DFT results

1. NiAl3O5 [Pmmm]: r²SCAN+U magnetic moment per atom 0.0 Bohr magnetons per atom
2. LiBa2LaBe2(CO3)6 [No. 5]: DFT (r2SCAN) magnetic moment per atom 0.0 Bohr magnetons per atom
3. FeNbTe [F-43m]: DFT (r2SCAN) magnetic moment per atom 0.3 Bohr magnetons per atom
4. 2H-WTe2: r²SCAN+rVV10 magnetic moment per atom 0.0 Bohr magnetons per atom
5. ZrNiCu2 [Pmmn]: DFT (r2SCAN) magnetic moment per atom 0.0 Bohr magnetons per atom
6. Be3B14 [No. 160]: SCAN (remark: the magnetic order is undecided) magnetic moment per atom 0.0 Bohr magnetons per atom
7. Ca3TiOS4 [No. 1]: DFT (r2SCAN) magnetic moment per atom 0.0 Bohr magnetons per atom
8. Ti2AlN [No. 194]: hybrid DFT (HSE06) magnetic moment per atom 0.0 Bohr magnetons per atom
9. Ti2VCN2 [Immm]: DFT (r2SCAN) magnetic moment per atom 0.0 Bohr magnetons per atom
10. Sr2Y2Se5 [P21/m]: DFT (r2SCAN) magnetic moment per atom 0.0 Bohr magnetons per atom
11. CrZr2AsSe4 [No. 166]: r²SCAN+rVV10 (remark: the magnetic order is undecided) magnetic moment per atom 0.0 Bohr magnetons per atom
12. NbFeSb [No. 216]: DFT (r2SCAN) magnetic moment per atom 0.0 Bohr magnetons per atom
13. InSb [No. 51]: r²SCAN+rVV10 magnetic moment per atom 0.0 Bohr magnetons per atom
14. Tb2CdGe2 [No. 127]: DFT (r2SCAN) (remark: 4f moments left out) magnetic moment per atom 0.0 Bohr magnetons per atom
15. HfInGa2 [No. 10]: DFT (r2SCAN) magnetic moment per atom 0.0 Bohr magnetons per atom
16. SnNbF6 [No. 64]: HSE06+D3 magnetic moment per atom 0.0 Bohr magnetons per atom
17. Zn2ZrO4 [Cc]: DFT (r2SCAN) magnetic moment per atom 0.0 Bohr magnetons per atom
18. Be2CON2 [No. 166]: r²SCAN+rVV10 magnetic moment per atom 0.0 Bohr magnetons per atom
19. Cu2ZnFeAl3Te8 [No. 113]: r²SCAN+rVV10 magnetic moment per atom 0.0 Bohr magnetons per atom
20. Mo3Ge2 [No. 62]: DFT (r2SCAN) magnetic moment per atom 0.0 Bohr magnetons per atom
21. AgRuO(PO4) [No. 62]: r²SCAN+rVV10 magnetic moment per atom 0.0 Bohr magnetons per atom
22. CsCaCl3F18 [No. 143]: DFT (r2SCAN) magnetic moment per atom 0.0 Bohr magnetons per atom
23. Mg3O2S [P3]: r²SCAN+rVV10 magnetic moment per atom 0.0 Bohr magnetons per atom
24. Li5MgSbTe2 [No. 156]: r²SCAN+rVV10 magnetic moment per atom 0.0 Bohr magnetons per atom
25. Mn3FePt2 [No. 65]: DFT (r2SCAN) magnetic moment per atom 0.0 Bohr magnetons per atom
26. Au2RuO3 [No. 6]: DFT (r2SCAN) magnetic moment per atom 0.0 Bohr magnetons per atom
27. BiAlO3 [P21]: DFT (r2SCAN) magnetic moment per atom 0.0 Bohr magnetons per atom
28. Cu2VO5 [P-1]: hybrid DFT (HSE06) magnetic moment per atom 0.0 Bohr magnetons per atom
29. Cu3FeRh4O9 [P-6m2]: r²SCAN+U (remark: the magnetic order is undecided) magnetic moment per atom 0.1 Bohr magnetons per atom
30. ZnAlCrO4 [No. 74]: r²SCAN+U magnetic moment per atom 0.0 Bohr magnetons per atom
31. Ta2O5 [I41/amd]: r²SCAN+U+rVV10 magnetic moment per atom 0.0 Bohr magnetons per atom
32. FeNiB [No. 69]: DFT (r2SCAN) magnetic moment per atom 0.8 Bohr magnetons per atom